Simulation summary

formula	symmetry	functional	mean atomic volume [Å³/atom]
Hf2ZrSiO8	C222	PBEsol	12.5